Computed values

- Zr6CN3 in R3, gap: HSE06, wavelength: 248, period: 100, width: 30, height: 300: Meep, on r²SCAN (remark: a lower bound) wire-grid polarizer extinction ratio at 248 nm 62.8 dB
- Sr5In2Bi6 in Pbam: Meep, on r²SCAN wire-grid polarizer extinction ratio at 248 nm 22.2 dB, TM transmittance of the wire-grid polarizer at 248 nm 46 %
- Hg4Te3S in Pmn21: Meep, on r²SCAN+rVV10 wire-grid polarizer extinction ratio at 248 nm 22.0 dB, TM transmittance of the wire-grid polarizer at 248 nm 49 %
- IrVO5 in C2/c: Meep, on r²SCAN+U wire-grid polarizer extinction ratio at 248 nm 24.6 dB, TM transmittance of the wire-grid polarizer at 248 nm 47 %
- SrAg3O4 in Pm-3n: Meep, on r²SCAN wire-grid polarizer extinction ratio at 248 nm 19.5 dB, TM transmittance of the wire-grid polarizer at 248 nm 49 %
- Gd(CN2)Cl in P21/m: Meep, on r²SCAN with the gap of HSE06 wire-grid polarizer extinction ratio at 248 nm 2.3 dB, TM transmittance of the wire-grid polarizer at 248 nm 92 %
- SrFe2OS2 in Pmmn: Meep, on r²SCAN with the gap of HSE06 wire-grid polarizer extinction ratio at 248 nm 19.4 dB, TM transmittance of the wire-grid polarizer at 248 nm 54 %
- GeV2O7 in Pa-3: Meep, on r²SCAN with the gap of HSE06 wire-grid polarizer extinction ratio at 248 nm 20.7 dB, TM transmittance of the wire-grid polarizer at 248 nm 52 %
- Na3Cu2FeO6 in C2/m: Meep, on r²SCAN+U with the gap of HSE06 wire-grid polarizer extinction ratio at 248 nm 7.8 dB, TM transmittance of the wire-grid polarizer at 248 nm 40 %
- Ca4Bi3 in I-43d: Meep, on r²SCAN wire-grid polarizer extinction ratio at 248 nm 26.1 dB, TM transmittance of the wire-grid polarizer at 248 nm 47 %
- Cu2MnTe3 in P21/m, gap: HSE06, wavelength: 248, period: 100, width: 30, height: 150: an index that was given by hand (remark: with an index that was given by hand) wire-grid polarizer extinction ratio at 248 nm 28.0 dB, TM transmittance of the wire-grid polarizer at 248 nm 45 %, film refractive index at 248 nm 1.98, film k at 248 nm 2.10
- Ba3Cd2Bi2Sb2 in C2/m: Meep, on r²SCAN+rVV10 wire-grid polarizer extinction ratio at 248 nm 22.0 dB, TM transmittance of the wire-grid polarizer at 248 nm 45 %
- Mn2VO5 in Pnma: Meep, on r²SCAN+U with the gap of HSE06 wire-grid polarizer extinction ratio at 248 nm 17.8 dB, TM transmittance of the wire-grid polarizer at 248 nm 56 %
- Mn3Fe3Ga2 in P-6m2: Meep, on r²SCAN wire-grid polarizer extinction ratio at 248 nm 25.5 dB, TM transmittance of the wire-grid polarizer at 248 nm 44 %
- ThAsSe in P4/nmm: Meep, on r²SCAN+rVV10 wire-grid polarizer extinction ratio at 248 nm 36.6 dB, TM transmittance of the wire-grid polarizer at 248 nm 44 %
- UNi4Cu in F-43m: Meep, on r²SCAN wire-grid polarizer extinction ratio at 248 nm 28.7 dB, TM transmittance of the wire-grid polarizer at 248 nm 48 %